AsP2RbZn4 (space group P4/mmm) / r2SCAN+SOC / m_e*: 0.22 m₀
Ag4I5Na (space group I4/mmm) / PBEsol / bulk modulus K: 38 GPa